Calculated properties

| Formula | Symmetry | Method | Direction-averaged resistivity scaling figure of merit (ρ$_{0λ}$) [10⁻¹⁶ Ω m²] | Basal-plane resistivity scaling figure of merit (ρ$_{0λ}$) [10⁻¹⁶ Ω m²] | (ρλ)_c [10⁻¹⁶ Ω m²] | ν$_{VRH}$ | Longitudinal wave velocity of the polycrystalline aggregate [km/s] | Polycrystalline shear wave velocity [km/s] |
|---|---|---|---|---|---|---|---|---|
| BaZnGe | #187 | GGA-PBEsol | 71.66 | 69.02 | 77.61 | 0.225 | 3.894 | 2.319 |
| SrHfPd$_2$ | #123 | GGA-PBEsol | 14.08 | 13.16 | 16.37 | 0.322 | 3.700 | 1.896 |